1. Co occupying Al sites at a symmetric tilt boundary in CsCl-type NiAl (Σ = 5, boundary plane (210), tilt axis [001]), 5.45 solute atoms/nm²: LDA + Landauer transport (remark: the same calculation in r2SCAN missed its lab check on pure metals' clean boundaries; what a magnetic solute adds depends strongly on the functional; may not be converged) spin-up RA product 2.00 fΩ m², RA_↓ 2.86 fΩ m²